Simulation summary

Task: estimate the DFT-r2SCAN result for CsMgZnF6 [Imma].
Answer: spin stiffness D 397 meV Å² and A_exch 1.2 pJ/m

Q: What does DFT-r2SCAN give for AgPd2Pt3 [P-3m1]?
A: The spin stiffness D is 402 meV Å² and the A_exch is 2.5 pJ/m.

Q: What does DFT-r2SCAN give for B2FeNiO6 [R-3]?
A: The spin stiffness D is 54 meV Å² and the A_exch is 1.5 pJ/m.

Task: estimate the DFT-r2SCAN result for V5Ru2Rh [I4/mmm].
Answer: spin stiffness D 1300 meV Å² and A_exch 9.2 pJ/m

Task: estimate the DFT-r2SCAN result for Ag2AuCl6Mn [P1].
Answer: spin stiffness D 81 meV Å² and A_exch 0.56 pJ/m

Q: What does DFT-r2SCAN give for NNi6Pd2 [Fm-3m]?
A: The spin stiffness D is 242 meV Å² and the A_exch is 4.3 pJ/m.

Task: estimate the DFT-r2SCAN result for Hf2Sb3Zr3 [P6_3/mcm].
Answer: spin stiffness D 554 meV Å² and A_exch 1.6 pJ/m

Task: estimate the DFT-r2SCAN result for BaMnAsO6 [P312].
Answer: spin stiffness D 307 meV Å² and A_exch 2.0 pJ/m

Task: estimate the DFT-r2SCAN result for AsGa2MnO8 [Cmmm].
Answer: spin stiffness D 188 meV Å² and A_exch 1.5 pJ/m

Q: What does DFT-r2SCAN give for CaRh2V [P4/mmm]?
A: The spin stiffness D is 785 meV Å² and the A_exch is 3.7 pJ/m.

Q: What does DFT-r2SCAN give for LiPb2MnO6 [R3]?
A: The spin stiffness D is 336 meV Å² and the A_exch is 2.5 pJ/m.

Task: estimate the DFT-r2SCAN result for Ba2GeO6Sc [Fm-3m].
Answer: spin stiffness D 702 meV Å² and A_exch 2.1 pJ/m

Task: estimate the DFT-r2SCAN result for SbSc2 [P4/nmm].
Answer: spin stiffness D 492 meV Å² and A_exch 1.2 pJ/m

Q: What does DFT-r2SCAN give for RbCoFe2Cl8 [P-1]?
A: The spin stiffness D is 98 meV Å² and the A_exch is 0.75 pJ/m.

Task: estimate the DFT-r2SCAN result for PdCrO4 [I41md].
Answer: spin stiffness D 121 meV Å² and A_exch 1.6 pJ/m

Task: estimate the DFT-r2SCAN result for Ga2MnSc3 [Cmmm].
Answer: spin stiffness D 766 meV Å² and A_exch 7.9 pJ/m